YNi6Ge6 [P6/mmm] | HSE06 | calculated band gap 0.00 eV
BaLi$_{4}$As$_{2}$ [R$\bar{3}$m], Si$_{\mathrm{As}}$ center, 1-in-14 replacement | PBEsol (remark: doubtful: the moment doesn't fit the electron count, so bands are partly filled on this k-mesh) | net spin magnetic moment per cell 0.554 Bohr magnetons | largest local spin magnetic moment μ$_{spin}$ 0.125 Bohr magnetons
fcc Co(1 1 1) surface, 8.0 Å thick film | PBEsol+DMFT | calculated band gap 0.00 eV; vs lab value: bulk Co (A1, Fm-3m): band gap = 0 eV (metallic, no gap)
LiBaBi [P4/nmm], neutral Ba vacancy, 24-atom cell | HSE06 | calculated largest energy gap near the Fermi level 0.825 eV | calculated highest occupied to lowest unoccupied eigenvalue gap 0.000 eV
Ga$_{4}$Fe$_{4}$Y$_{3}$(0 0 1) surface [I$\bar{4}$3m], 7.3 Å thick film | r²SCAN | density of states within about 0.2 eV of the Fermi energy 0.703 states/eV per atom | spin polarisation in the vicinity of the Fermi level -7.08 % | largest local spin magnetic moment μ$_{spin}$ 2.460 Bohr magnetons
cubic Laves phase Pt$_{2}$Pu | PBEsol | lattice parameter a 7.600 Å; vs lab value: a = 7.652 Å (cubic Laves phase (MgCu2 type))
PtFe$_{3}$(0001) surface [R$\bar{3}$m], 5.2 Å thick film | r²SCAN (remark: doubtful: it includes the strain energy of another functional's geometry) | specific surface energy 2.26 J m-2
Mo$_{2}$SeTe$_{3}$ [P2/m] | rVV10 | lowest zone-center optical phonon frequency (negative if imaginary) 21.21 1/cm
Ni$_{5}$Cr [P4/mmm] | r²SCAN-L | density of states within about 0.2 eV of the Fermi energy 1.323 states/eV per atom | spin polarisation in the vicinity of the Fermi level -45.30 % | largest local spin magnetic moment μ$_{spin}$ 0.698 Bohr magnetons
Mo$_{4}$TaTi [Cmmm] | PBEsol | density of states within about 0.4 eV of the Fermi energy 0.634 states/eV per atom
NiTi$_{2}$B$_{2}$ [P4/mbm], Fe$_{\mathrm{Ni}}$ center, 1-in-8 replacement | PBEsol | ΔE$_{sub}$ -0.25 eV
Al$_{8}$AsP$_{3}$Sb$_{4}$ [C2] | evGW@r²SCAN | calculated band gap 1.84 eV